| crystal | system | functional | remark | result |
|---|---|---|---|---|
| gas-phase oxidative addition MoCp2 + SiH2Cl2 → MoH(SiHCl2)Cp2 | - | transition-state theory with Eckart tunneling on ωB97M-V//ωB97X-D3(BJ) | this method missed its lab check on rates; needs a change of spin, so may be far slower; may be far slower at low pressure | log10 of the per-collision reaction probability at 100 °C for the triplet pathway in the high-pressure limit -7.9; log10 of the per-collision reaction probability at 200 °C for the triplet pathway in the high-pressure limit -7.4; log10 of the per-collision reaction probability at 300 °C for the triplet pathway in the high-pressure limit -7.1; log10 of the per-collision reaction probability at 400 °C for the triplet pathway in the high-pressure limit -6.9 |
| gas-phase reaction SiH2Cl2 + HCl → SiHCl3 + H2 | - | transition-state theory with Eckart tunneling on ωB97M-V//ωB97X-D3(BJ) | this method missed its lab check on rates | log10 P_rxn (per collision, T = 100 °C, high-pressure limit) -25.2; log10 P_rxn (per collision, T = 200 °C, high-pressure limit) -20.6; log10 P_rxn (per collision, T = 300 °C, high-pressure limit) -17.6; log10 P_rxn (per collision, T = 400 °C, high-pressure limit) -15.5 |
| the gas-phase reaction CoCp2 + Si(NH2)4 → Co(NHSi(NH2)3)Cp + CpH | second reactant: a molecular model of an amino group; surface modeled: silicon nitride | transition-state theory with Eckart tunneling on ωB97M-V//ωB97X-D3(BJ) | not checked against measurements; another of the model's groups binds in the highest saddle, which may lie too low; needs a change of spin, so may be far slower | log10 of the reaction probability per collision (100 °C, quartet path, high-pressure limit) -16.8; log10 of the reaction probability per collision (200 °C, quartet path, high-pressure limit) -14.3; log10 of the reaction probability per collision (300 °C, quartet path, high-pressure limit) -12.7; log10 of the reaction probability per collision (400 °C, quartet path, high-pressure limit) -11.5 |
| gas-phase reaction NH3 + Si(CH3)(OSiH3)3 → CH4 + Si(NH2)(OSiH3)3 | second reactant: a molecular model of a methyl; surface modeled: a low-k organosilicate | transition-state theory with Eckart tunneling on ωB97M-V//ωB97X-D3(BJ) | not checked against measurements | log10 P_rxn (per collision, T = 100 °C, high-pressure limit) -32.9; log10 P_rxn (per collision, T = 200 °C, high-pressure limit) -27.0; log10 P_rxn (per collision, T = 300 °C, high-pressure limit) -23.0; log10 P_rxn (per collision, T = 400 °C, high-pressure limit) -20.2 |